1. Si(100)-(2×1), with one H on each dimer atom, band of the rock of BH2 bonded to B (mixed with the wag of H bonded to two B; one mode per cell) at the reacting site after the step Si-H* + B2H6 → Si-B2H5* + H2, 1.2 nm² cell: r²SCAN+rVV10 (remark: not checked against measurements; the product may have lower forms) IR intensity per cell from the dynamic dipole normal to the surface 0.4 km/mol
2. N_O + H near the interface of amorphous Al2O3 on amorphous InGaZnO4, 2.5 Å into the a-InGaZnO4 from interface 1: HSE06 (remark: one site in one model; one charge is only metastable; the glass itself may hold the carrier; the passivant doesn't stay bonded at the defect; includes a wider rearrangement of the stack; an unsure charge correction; this method missed its lab check) E_t − E_v (+5/+4), a-InGaZnO4 2.84 eV
3. (2×1)-reconstructed Ge(100) with SH/H-capped dimers (one of each per dimer), every SH on the same side of the row, etch step (*Ge)2(*GeH)Ge(SH) + HF(g) + H2O(g) → (*Ge)(*GeH)GeF(SH) + *GeH + H2O(g) (HF breaking the Ge-Ge back bond, with H2O as the proton's relay), initial-state site: d(Ge–S) = 2.26 Å, d(Ge–Ge) = 2.45, 2.46, 2.50 Å, cell area 1.28 nm²: r²SCAN+rVV10 (remark: this method missed its lab check on barriers) activation energy from the adsorbed state 1.89 eV, apparent activation barrier relative to the separated reactants 0.79 eV, reverse activation energy from the adsorbed products 0.92 eV
4. bare NiAl(110), ordered monolayer of the phosphonic acid C18H39O3P (R-PO(OH)2 → RPO3* + H2, R = octadecyl): r²SCAN+rVV10 on rev-vdW-DF2 geometries (remark: this kind of calculation missed its lab check; at one density or more, the molecules pull a cation off the surface, and may etch it) energetically most favourable coverage on a per-molecule basis, of 3.46 and 4.33 3.46 molecules/nm²
5. amorphous 2:3:1 indium-gallium-zinc oxide, O atom (bonded to 2 In, 1 Ga and 1 Zn; 2.15 Å from the defect) at an O vacancy with one H 6.0 Å away (charge -1; as H on metal; the missing O was bonded to 1 In and 2 Ga; the metals nearest to the vacant site are In at 2.0 Å, Zn at 2.3 Å, Ga at 2.5 Å, Ga at 3.0 Å and In at 3.1 Å): r²SCAN (remark: such values missed their lab check; a learned potential made the glass; it may ionize in a larger cell; metals trap two of the electrons, and in HSE06 such forms are almost never as stable as charge +1) ¹⁷O C_Q 3.50 MHz, asymmetry parameter of the nuclear quadrupole interaction 0.27
6. third transition state in the aqueous cleavage of the Si-O bond of SiF3-OAl(OH)2(H2O) (a cluster model of a silicate of Al) by HF with H3O⁺, 3 further explicit waters, etchant at 1 mol/L, its parts already together, associative path; at this point: Si-O forms: B3LYP-D4/C-PCM distance between the central Si and the leaving O 1.736 Å, modulus of the imaginary frequency ω_i 79 cm⁻¹, Si-O distance (forming bond) 3.010 Å, attack angle relative to the bond to the leaving group 71 deg
7. aluminum nitride (AlN), Si-Mg pair (Si(Al)–Mg(Al)), charge +1, spin 1/2, about C1 symmetry, nucleus: Al with 4 N at 1.89 to 1.90 Å, 2.87 Å from the atom with the most spin: DD-PBE0 on HSE06 geometries (remark: rough, as it's sensitive to the k-mesh; the isotropic part lacks core polarization) ²⁷Al Fermi contact coupling A_iso 8.88 MHz, ²⁷Al dipolar hyperfine coupling b (A_∥ = a_iso + 2b) 0.44 MHz
8. layered h-ZnO (constrained flat) with 8.33 cat.% Li and charge-compensating oxygen vacancies (4.17% of O sites), relaxed lattice parameters and positions (zero stress), one Zn44Li4O46 SQS, no configurational averaging: PBEsol (remark: not checked against measurements) energy relative to the wurtzite-type (B4) structure 91.6 meV per formula unit